detailed balance with unit sticking on RPBE//rev-vdW-DF2 gives CH3NC(CH3)NCH2 adsorbed on Al/Cu-terminated η2-CuAl (001) (b < c < a axis convention) (remark: the same calculation in rev-vdW-DF2 missed its lab check on binding energies) a log10(k_des/s⁻¹) at 200 °C of -5.5, a log10(k_des/s⁻¹) at 300 °C of -1.2 and a log10(k_des/s⁻¹) at 400 °C of 1.9. rev-vdW-DF2 gives the reaction Rh(MeCp)(chd)* → Rh(cyclo[CH2CHCHCHCHCH])(MeCp)* + H* on Rh(211) precovered with 7.3 CO per nm² (1.78 nm² cell, chd: 1,3-cyclohexadiene) (remark: the barrier may be too low, as DFT didn't follow the whole path) a carbon-hydrogen distance in the activated complex (bond being broken) of 1.65 Å, a ν_imag of the transition state (magnitude, slab frozen) of 769 1/cm, a q_Bader(ads) at the TS of 0.73 e and a ZPVE correction to the forward barrier height of -0.18 eV. HSE06 on r2SCAN geometries predicts that an In atom (bonded to 6 O at 2.09 to 2.53 Å) in amorphous In-Zn oxide (In:Zn = 1:2) (defect-free, quenched sample 7) (remark: such values missed their lab check, which had only other elements; a learned potential made the glass) has a ¹¹⁵In quadrupole coupling C_Q (eQV_zz/h) of 380 MHz. DFT-HSE06 predicts that Ga on Al's site next to interstitial H in α-Al2O3 in R-3c (net spin 1 μB at charge -2 and 0 μB at charge -3, in a metastable form at charge -3) (remark: the pair isn't bound at some charges; such values missed their lab check) has a reorganization energy in charge state -2, from the optimized geometry of charge state -3 of 1.48 eV, a Huang–Rhys factor on the q = -2 potential energy surface, starting from the q = -3 structure of 22, an accepting-mode phonon energy ħΩ for charge state -2, along the -2/-3 configuration coordinate of 59 meV, a reorganization energy in charge state -3, from the optimized geometry of charge state -2 of 1.30 eV, a Huang–Rhys factor on the q = -3 potential energy surface, starting from the q = -2 structure of 20 and an accepting-mode phonon energy ħΩ for charge state -3, along the -2/-3 configuration coordinate of 57 meV. HISS gives V_O near the interfaces of SiO2 on polar-terminated GaN (1.2 Å into the amorphous SiO2 from interface 1, the Ga face, (0001), of GaN against SiO2, total charge +2, reaction: H in the O vacancy + H on a nearby anion → the vacancy + H2) (remark: one path at one site in one model; not checked against measurements) an E_a,fwd of 0.62 eV, an E_TS − E_FS of 0.77 eV and an energy change of the reaction (products minus reactants) of -0.15 eV. r2SCAN+rVV10 predicts that Ca-substituted ZnO in the rocksalt structure (Ca cation-site fraction 41.7%) (fully relaxed Zn28Ca20O48 supercell, one special quasi-random structure) has a Zn effective coordination number of 5.2, a mean bond length around Zn of 2.134 Å, a Ca effective coordination number of 5.9, a mean bond length around Ca of 2.313 Å, an O effective coordination number of 5.2 and a mean bond length around O of 2.196 Å. r2SCAN+rVV10//rev-vdW-DF2 predicts that SiCl4* on SiCl-precovered Ni-terminated δ-Ni2Si(100) (cell axes ordered b < a < c, 3.8 SiCl per nm²) (1.05 nm² surface supercell) (remark: the same calculation in rev-vdW-DF2 missed its lab check on clean surfaces) has a surface binding energy of the adsorbate, E_b (negative if bound) of -1.06 eV and an adsorption energy penalty vs. the clean surface (positive = weaker binding) of 0.09 eV. PBE0-D3(BJ) on a saddle from the learned potential OrbMol-v2 predicts that the gas-phase ligand exchange VOCl3 + Al(C2H5)3 → VO(C2H5)Cl2 + Al(C2H5)2Cl (remark: not checked against measurements; DFT didn't confirm this saddle) has an electronic energy of the transition state for step 2 of 2 on the singlet pathway relative to the separated reactants of -51.7 kJ mol⁻¹. DFT-HSE06 gives the zinc-zinc pair (Zn_Si–Zn_Si) in Si (elemental silicon) (overall spin moment 1 μB when the defect charge is -1, 0 μB when it is -2) (remark: other motions may carry the capture; such barriers missed their lab check, and real ones can be far lower) a Marcus barrier for hole capture in charge state -2 of 1.39 eV. PBE0-D3(BJ)/SMD//B3LYP-D4 gives the aqueous cleavage of the Si-O bond of Si(OH)-O at a bridgehead of the cage Si(OSiH2O)3SiH (a cluster model of SiO2) by water (3 further explicit waters, in pure water, an alternative to the lowest path found, associative path) (remark: this method missed its lab check; rough, as a constrained structure stands in for a saddle) a free energy of activation ΔG_act (25 °C, max. rise from reactants or any prior minimum) of 93.0 kJ mol⁻¹. DFT-r2SCAN predicts that an O atom (bonded to 3 In and 1 Zn; 3.59 Å from the defect) at an O vacancy (charge +2; the missing O was bonded to 1 In, 1 Ga and 2 Zn; nearest metals In at 2.2 Å, Zn at 2.3 Å, Ga at 2.5 Å, Zn at 2.6 Å and In at 3.6 Å) in amorphous In-Ga-Zn oxide (In:Ga:Zn = 3:2:1) (remark: not checked against measurements; a learned potential made the glass; includes a lasting rearrangement of the glass; without the cell's charged background, about 0.2 eV higher per unit of positive charge; with the core hole its sign may differ) has an O 1s BE shift (initial state only) vs. mean O BE of the defect-free film of 0.06 eV and an O 1s binding energy shift in the initial-state approximation, relative to the same atom without the defect of 0.03 eV. G0W0@ωB97X-D3(BJ)//ωB97X-D3(BJ) predicts that gaseous AlCl3(OH2) (name: aquatrichloroaluminium) (remark: not checked against measurements) has an electron binding energy of occupied level 8, numbered downward from the highest with degenerate levels taken together of 22.1 eV, an electron binding energy of occupied level 9, numbered downward from the highest with degenerate levels taken together of 24.7 eV, an electron binding energy of occupied level 10, numbered downward from the highest with degenerate levels taken together of 25.1 eV and an electron binding energy of occupied level 11, numbered downward from the highest with degenerate levels taken together of 35.8 eV. DFT-HSE06 predicts that the nitrogen-sodium pair (N_O–Na_Zn) in ZnO (zinc monoxide) (lowest-energy configuration for each charge state) (remark: not checked against measurements) has a change in defect formation energy at -1.5% volumetric strain under hydrostatic deformation, charge state -1, Fermi level at the VBM of 89 meV, a change in defect formation energy at +1.5% volumetric strain under hydrostatic deformation, charge state -1, Fermi level at the VBM of -93 meV, a ΔE_form (-2% biaxial strain, (001) plane, q = -1, E_F at VBM) of 168 meV, a ΔE_form (+2% biaxial strain, (001) plane, q = -1, E_F at VBM) of -189 meV, a change in defect formation energy at -1% strain under uniaxial stress along [100] for charge state -1, most favorable orientation, Fermi level at the VBM of 7 meV and a change in defect formation energy at +1% strain under uniaxial stress along [100] for charge state -1, most favorable orientation, Fermi level at the VBM of -43 meV. rev-vdW-DF2 gives N2H4 adsorbed on Ru(0001) precovered with 2.9 CH2CHCH2 per nm² (1.02 nm² cell) (remark: this method missed its lab check on clean surfaces) a surface binding energy of the adsorbate, E_b (negative if bound) of -1.14 eV and an adsorption energy penalty vs. the clean surface (positive = weaker binding) of 0.60 eV. RPBE predicts that GaN (gallium mononitride) in F-43m, cubic (sheared along [1-10] on (111), cell otherwise free to relax) has a shear stress based on instantaneous area at a shear strain γ of 1.4% of 1.04 GPa, a shear stress based on instantaneous area at a shear strain γ of 3.5% of 2.57 GPa, a shear stress based on instantaneous area at a shear strain γ of 7% of 5.03 GPa, a shear stress based on instantaneous area at a shear strain γ of 10.5% of 7.28 GPa, a shear stress based on instantaneous area at a shear strain γ of 14% of 9.27 GPa and a shear stress based on instantaneous area at a shear strain γ of 17.5% of 11.0 GPa. rev-vdW-DF2 gives an ordered monolayer of the thiol C7H8S (R-SH → RS* + ½ H2, R = benzyl) on bare Mo(110) (4.09 molecules per nm², 2 per cell) (remark: this kind of calculation missed its lab check) a monolayer height, measured from the uncoated surface's highest atom to the molecules' highest atom with H omitted of 6.6 Å.